Calculated properties

RPBE//rev-vdW-DF2 gives CH3CH2CH3(a) → CH3CH2CH2(a) + H(a) on the Mo(321) facet an apparent activation barrier, referenced to the gas-phase reactant of 0.85 eV.

harmonic transition-state theory on optB88-vdW//rev-vdW-DF2 gives the reaction SiHN(CH3)2* → SiN(CH3)2* + H* on Si-terminated MnP-type RhSi(011) (axes b < a < c) (remark: the same calculation in rev-vdW-DF2 missed its lab check on barriers) a log10 of the forward rate coefficient in s⁻¹ at 200 °C of 6.8, a log10 of the forward rate coefficient in s⁻¹ at 300 °C of 8.1, a log10 of the forward rate coefficient in s⁻¹ at 400 °C of 9.0 and a log10 of the backward rate constant in site⁻¹ s⁻¹ at 300 °C and unit coverages of 10.6.

DD-RSH-CAM predicts that an Ag_{Ge} center in germanium (remark: an unsure finite-size correction; this method missed its lab check on levels) has a ZPL position for electron capture by a center of charge 0 of 0.38 eV.

B3LYP-D4/C-PCM predicts that the second transition state in the aqueous oxidation of the Si-Sb bond of SiH2(OH)-SbH2 (a cluster model of antimony-doped silicon) by peracetic acid (3 further explicit waters, etchant at 1 mol/L, multistep oxidation; at this point: H transfer) has a silicon–antimony separation along the bond to the leaving group of 2.649 Å and an imaginary-mode frequency νi (magnitude) of 584 cm⁻¹.

r2SCAN+rVV10//rev-vdW-DF2 gives an adlayer of atomic F on N-terminated ε-TaN(10-11) (1.12 nm² cell) (remark: not checked against measurements; the surface itself rearranges; may be far too high, as forms that rebuild the surface were set aside) an average formation energy per adsorbed species at 17.9 per square nanometre, relative to F2 in the gas phase of -4.13 eV.

scalar-relativistic LDA gives the Mo + Ag system (two neutral atoms in free space) (lowest-energy electronic solution found, vs. two non-interacting atoms) (remark: not checked against measurements) an E_int at R = 2.2 Å of -1.255 eV and an E_int at R = 2.4 Å of -1.865 eV.

ωB97M-V//ωB97X-D3(BJ) predicts that gaseous BCl2(NCMe) (name: (acetonitrile)dichloroboron) (remark: not checked against measurements) has an EA_adiab of 1.58 eV.

PBEsol ΔSCF on HSE06 geometries gives an O atom (bonded to 1 Ga at 1.86 Å, 2 Zn at 1.95 to 2.30 Å and 1 In at 2.22 Å; 6.7 Å into the amorphous InGaZnO4 from the interface) in a stack of a-Al2O3-coated a-InGaZnO4 (remark: atoms' shifts narrowly missed their lab check; one small model of the interface) an O 1s binding energy shift relative to the average inside the amorphous InGaZnO4 of 0.93 eV, an O 1s binding energy shift without final-state screening, measured from the average line inside the amorphous InGaZnO4 of 0.92 eV and a final-state contribution to the O 1s core-level shift relative to the mean line inside the amorphous InGaZnO4 of 0.01 eV.